Computed values

DFT (r2SCAN) run on Ag₂AsPd₅ in I4/mmm, tetragonal, -0.75% biaxial strain parallel to (110) finished: volume = 16 Å3/atom
DFT (PBEsol) run on AsBiBr₂Ca₈Te₄ in C222, orthorhombic finished: ΔEf = -1.6 eV/atom
hybrid DFT (HSE06) run on As₄Ba₃Bi in Immm, orthorhombic, +2.25% axial strain in the [001] direction finished: calculated energy gap = 0.0 eV
rev-vdW-DF2 run on PtS₃Se₃Sn₂ in P3m1, trigonal, -0.5% axial strain in the [1-100] direction finished: volume = 23 Å3/atom
DFT (r2SCAN) run on AgCa₄N₂Ti in Amm2, orthorhombic finished: magnetic moment = 0.4 Bohr magnetons per atom
WC run on CuGaLaPd in R3m, rhombohedral finished: N(E) within ~0.2 eV of EF = 0.668 states/eV per atom, Fermi-surface average of vF = 4.482 10⁵ m/s
DFT (PBEsol) run on LiBSe2 in I-42d, -1.5% uniaxial strain along [001] finished: threshold energy for strong absorption (10 per micrometer) = 3.719 eV, spectral reflectance at 589 nm = 23.05 %, index of refraction at 589 nm = 2.847, extinction coefficient κ (λ = 589 nm) = 0.000, index of refraction at 193 nm = 2.247, extinction coefficient κ (λ = 193 nm) = 2.316
DFT (r2SCAN) run on MoSi₄Ta₂Ti in Pmm2, orthorhombic, +0.5% axial strain in the [010] direction finished: lattice parameter a = 2.997 Å, unit cell dimension b = 7.952 Å, c = 5.137 Å, density = 8.382 g/cc, average nearest-neighbor distance = 2.594 Å, shortest bond length from Mo to its first coordination sphere = 2.560 Å
DFT (r2SCAN) run on AlMg₂Rh in P6₃/mmc, hexagonal finished: elastic constant C33 = 98.23 GPa, elastic constant C44 = 43.03 GPa, VRH Poisson's ratio = 0.308, aggregate compressional wave velocity VP = 5.738 km/s, S-wave velocity of the polycrystalline material = 3.021 km/s, Debye temperature from elastic constants = 387.3 K
hybrid DFT (HSE06) run on GaMgZn₂ in Pmma, orthorhombic, -2% axial strain in the [001] direction finished: volume = 17 Å3/atom
hybrid DFT (HSE06) run on Cd₅Mg₂Te₇ in R3m, rhombohedral finished: ΔEf = -0.7 eV/atom
DFT (r2SCAN) run on Al₅Cu₂Ru₃ in P2/m, monoclinic finished: ΔEf = -0.6 eV/atom